DFT results

- shorted metal-ferroelectric-metal structure of Pca2_1 Hf0.5Zr0.5O2(111) with Mo-terminated MoN(0001) as top and bottom electrodes, single-domain ordered-alloy film of 6 cation layers, abrupt interfaces, NiAs-type MoN coherently strained to the film, cubic fluorite as the polarization reference: RPBE on r2SCAN+rVV10 geometries (remark: not checked against measurements; the electrode is strained by up to 5.4%) E⊥ in the film (normal to the film plane, negative if opposing P) -1.7 MV/cm
- short-circuited Ir/o-Hf0.5Zr0.5O2/Ir heterostructure (polar Pca2_1 phase, all layers (111)-oriented), ferroelectric: ordered alloy, 8 cation layers, single domain, electrodes: FCC Ir strained to the ferroelectric, interfaces: abrupt, polarization reference: cubic fluorite: RPBE on r2SCAN+rVV10 geometries (remark: not checked against measurements) E⊥ in the film (normal to the film plane, negative if opposing P) 0.6 MV/cm
- shorted metal-ferroelectric-metal structure of Pca2_1 Hf0.5Zr0.5O2(001) with Ti-terminated TiB2(0001) as top and bottom electrodes, single-domain ordered-alloy film of 8 cation layers, abrupt interfaces, AlB2-type TiB2 coherently strained to the film, cubic fluorite as the polarization reference: TASK on r2SCAN+rVV10 geometries (remark: not checked against measurements; a band edge is near the Fermi level in r2SCAN+rVV10, so carriers may spill into the film) E⊥ in the film (normal to the film plane, negative if opposing P) -5.1 MV/cm
- (001)-oriented SrMoO3/P4mm-KNbO3/SrMoO3 heterostructure with MoO2-terminated electrodes under short-circuit boundary conditions, 17 cation layers, KO-terminated, cubic perovskite SrMoO3 strained to match the film, abrupt interfaces, single domain: PBEsol on r2SCAN+rVV10 geometries (remark: not checked against measurements; sensitive to the k-mesh; carriers spilled into the film in r2SCAN+rVV10, so barriers and fields reflect a pinned band edge, not the interface) E⊥ in the film (normal to the film plane, negative if opposing P) -1.3 MV/cm
- shorted metal-ferroelectric-metal structure of Pca2_1 Hf0.5Zr0.5O2(001) with W-terminated WN(0001) as top and bottom electrodes, single-domain ordered-alloy film of 8 cation layers, abrupt interfaces, NiAs-type WN coherently strained to the film, cubic fluorite as the polarization reference: self-consistent HSE06 on r2SCAN+rVV10 geometries (remark: not checked against measurements; the electrode is strained by up to 7.2%; a hybrid is unreliable in the metal) E⊥ in the film (normal to the film plane, negative if opposing P) 0.0 MV/cm
- shorted metal-ferroelectric-metal structure of Pca2_1 ZrO2(001) with Pt(111) as top and bottom electrodes, 8 cation monolayers, single-domain state, abrupt contacts to face-centred cubic Pt strained onto the film, P defined relative to centrosymmetric cubic fluorite: self-consistent HSE06 on r2SCAN+rVV10 geometries (remark: not checked against measurements; the electrode is strained by up to 5.3%; an electrode reconstructed; a hybrid is unreliable in the metal) E⊥ in the film (normal to the film plane, negative if opposing P) 0.4 MV/cm
- metal-ferroelectric-metal stack of (001)-oriented P4mm BaTiO3 and Pd(001) electrodes at zero bias, 17 cation planes thick, ending in BaO, fcc Pd strained to fit the film, abrupt single-domain model: TASK on r2SCAN+rVV10 geometries (remark: not checked against measurements) E⊥ in the film (normal to the film plane, negative if opposing P) -1.2 MV/cm
- shorted metal-ferroelectric-metal structure of Pca2_1 Hf0.5Zr0.5O2(001) with W(110) as top and bottom electrodes, 8-cation-layer ordered-alloy film, bcc-W electrodes strained to the film lattice, monodomain, sharp interfaces, P relative to cubic fluorite, topmost cation layer fully substituted with La, 1/2 O vacancies at the top interface per cation in that layer, P pointing toward the top electrode: PBEsol on r2SCAN+rVV10 geometries (remark: not checked against measurements) E⊥ in the film (normal to the film plane, negative if opposing P) 0.5 MV/cm
- wurtzite Al0.67Sc0.33N(0001) film sandwiched between two Pt(111) electrodes under short-circuit boundary conditions, 8 cation planes thick, ordered alloy with zigzag chains of the rarer cation, at -1% biaxial strain, fcc Pt strained to fit the film, abrupt single-domain model: TASK on r2SCAN+rVV10 geometries (remark: not checked against measurements) E⊥ in the film (normal to the film plane, negative if opposing P) 2.1 MV/cm
- a shorted capacitor of polar (Pca21) Hf0.5Zr0.5O2 (001) between Ti-ended TiN(111) electrodes, 8 cation planes thick, ordered alloy, rock-salt TiN strained to fit the film, abrupt single-domain model, polarization counted from cubic fluorite, with 1/6 O added for each outermost cation at its top interface, polarized toward the top interface: LDA on r2SCAN+rVV10 geometries (remark: not checked against measurements; sensitive to spin) E⊥ in the film (normal to the film plane, negative if opposing P) 0.2 MV/cm
- metal-ferroelectric-metal stack of (001)-oriented P4mm KNbO3 and Ir(001) electrodes at zero bias, 17 cation planes thick, ending in NbO2, fcc Ir strained to fit the film, abrupt single-domain model: PBEsol on r2SCAN+rVV10 geometries (remark: not checked against measurements; sensitive to the k-mesh; carriers spilled into the film in r2SCAN+rVV10, so barriers and fields reflect a pinned band edge, not the interface) E⊥ in the film (normal to the film plane, negative if opposing P) -2.0 MV/cm
- shorted metal-ferroelectric-metal structure of Pca2_1 Hf0.5Zr0.5O2(001) with Mo(110) as top and bottom electrodes, 8 cation planes thick, ordered alloy, bcc Mo strained to fit the film, abrupt single-domain model, polarization counted from cubic fluorite, with W in place of all the outermost cations and 1 O added for each outermost cation at its top interface, polarized away from the top interface: PBEsol on r2SCAN+rVV10 geometries (remark: not checked against measurements; the film became distorted at an interface) E⊥ in the film (normal to the film plane, negative if opposing P) -3.9 MV/cm
- shorted metal-ferroelectric-metal structure of Pca2_1 HfO2(001) with V(110) as top and bottom electrodes, single-domain ferroelectric 8 cation planes thick, misfit taken up by straining bcc V, abrupt interfaces, taking P = 0 for cubic fluorite: RPBE on r2SCAN+rVV10 geometries (remark: not checked against measurements) E⊥ in the film (normal to the film plane, negative if opposing P) -1.8 MV/cm
- a shorted capacitor of wurtzite Al0.75Sc0.25N (0001) between W(110) electrodes, 8 cation planes thick, ordered alloy with zigzag chains of the rarer cation, bcc W strained to fit the film, abrupt single-domain model: PBEsol on r2SCAN+rVV10 geometries (remark: not checked against measurements; the electrode is strained by up to 6.7%) E⊥ in the film (normal to the film plane, negative if opposing P) 4.7 MV/cm
- t-BaTiO3(001) (space group P4mm) between Ir-terminated IrAl(001) electrodes in short circuit, 17 cation planes with TiO2 outermost, IrAl (structure type CsCl) strained to the film's in-plane cell, sharp-interface monodomain model: LDA on r2SCAN+rVV10 geometries (remark: not checked against measurements; the electrode is strained by up to 6.2%; carriers spilled into the film in r2SCAN+rVV10, so barriers and fields reflect a pinned band edge, not the interface) E⊥ in the film (normal to the film plane, negative if opposing P) -1.3 MV/cm
- wurtzite AlN(0001) film sandwiched between two Pd(110) electrodes under short-circuit boundary conditions, 8-cation-plane slab, fcc Pd epitaxially strained to the slab, atomically abrupt contacts, no domain walls: LDA on r2SCAN+rVV10 geometries (remark: not checked against measurements) E⊥ in the film (normal to the film plane, negative if opposing P) -4.8 MV/cm